DFT results

Q: What does HISS give for a free-standing 2D crystal of MoWZrS6?
A: The ionization energy is 6.88 eV.